Simulation summary

Compound & Space group & System & Method & Result \\
\hline
Sn$_{2}$Co$_{4}$YGe$_{4}$ & No. 121 & - & DFT (r2SCAN) & D(E) averaged from about 0.4 eV below to about 0.4 eV above E$_{F}$ 0.455 states/eV per atom \\
Ni$_{3}$TiGe$_{2}$ & No. 194 & $\mathrm{Sn_{Ge}}$ center, 1 in 12 & HSE12 & D(E) averaged from about 0.4 eV below to about 0.4 eV above E$_{F}$ 0.421 states/eV per atom \\
Pt6CuSb & P4/mmm & Zn substituting for Pt (next to 4 Cu and 8 Pt), 1 in 24 & DFT (r2SCAN) & D(E) averaged from about 0.4 eV below to about 0.4 eV above E$_{F}$ 0.647 states/eV per atom \\
Cu$_{3}$Rh$_{3}$S$_{8}$ & No. 166 & neutral $\mathrm{Rh_{Cu}}$ center (4-fold site), 28-atom cell & optB88-vdW & D(E) averaged from about 0.4 eV below to about 0.4 eV above E$_{F}$ 0.586 states/eV per atom \\
Ti$_{5}$NbC$_{6}$ & No. 164 & neutral $\mathrm{O_{i}}$ center, 48-atom cell & hybrid DFT (HSE06) & D(E) averaged from about 0.4 eV below to about 0.4 eV above E$_{F}$ 0.154 states/eV per atom \\
Zr6TiBi2 & P-62m & Hf substituting for Zr (14-fold site), 5.56% Hf & HSEsol & D(E) averaged from about 0.4 eV below to about 0.4 eV above E$_{F}$ 0.547 states/eV per atom \\
Ag$_{3}$GeTe$_{4}$ & No. 31 & - & DFT (r2SCAN) & D(E) averaged from about 0.4 eV below to about 0.4 eV above E$_{F}$ 0.491 states/eV per atom \\
InAu$_{14}$Pd & No. 38 & neutral $\mathrm{H_{i}}$ center, 32-atom cell & hybrid DFT (HSE06) & D(E) averaged from about 0.4 eV below to about 0.4 eV above E$_{F}$ 0.238 states/eV per atom \\
In$_{2}$Cu$_{3}$Pd$_{4}$ & No. 12 & neutral $\mathrm{Cu_{Pd}}$ center (next to 6 Cu, 3 In and 3 Pd), 36-atom cell & r2SCAN+SOC & D(E) averaged from about 0.4 eV below to about 0.4 eV above E$_{F}$ 0.332 states/eV per atom \\
Ti$_{2}$Sr$_{3}$O$_{6}$ & No. 139 & $\mathrm{N_{O}}$ center (next to 1 Ti), 3.33% N & TM & D(E) averaged from about 0.4 eV below to about 0.4 eV above E$_{F}$ 0.331 states/eV per atom \\
Ir$_{3}$HfCa$_{2}$ & No. 194 & neutral $\mathrm{Vac_{Hf}}$ center, 36-atom cell & DFT-PBEsol & D(E) averaged from about 0.4 eV below to about 0.4 eV above E$_{F}$ 0.694 states/eV per atom \\
HfPdZn4 & P6/mmm & neutral N interstitial, 36-atom cell & DFT-PBEsol & D(E) averaged from about 0.4 eV below to about 0.4 eV above E$_{F}$ 0.327 states/eV per atom \\
Sn$_{6}$InCuAu$_{4}$ & No. 1 & neutral $\mathrm{Vac_{Sn}}$ center (next to 4 Au and 2 Cu), 24-atom cell & DFT (r2SCAN) & D(E) averaged from about 0.4 eV below to about 0.4 eV above E$_{F}$ 0.398 states/eV per atom \\
CoAl3 & Cmcm & - & vdW-DF-cx & D(E) averaged from about 0.4 eV below to about 0.4 eV above E$_{F}$ 0.313 states/eV per atom \\
PdTa$_{2}$S$_{6}$ & No. 12 & $\mathrm{Fe_{Pd}}$ center, 1 in 5 & DFT (r2SCAN) & D(E) averaged from about 0.4 eV below to about 0.4 eV above E$_{F}$ 0.125 states/eV per atom; spin polarization ratio near the Fermi energy -17.81 %; net spin magnetic moment per cell 2.077 μ_B; maximum local spin moment 2.269 μ_B \\
GaCoFe$_{2}$C & No. 10 & $\mathrm{Zn_{Ga}}$ center, 1 in 6 & DFT (r2SCAN) & D(E) averaged from about 0.4 eV below to about 0.4 eV above E$_{F}$ 0.594 states/eV per atom; spin polarization ratio near the Fermi energy -41.84 %; net spin magnetic moment per cell 31.98 μ_B; maximum local spin moment 2.212 μ_B \\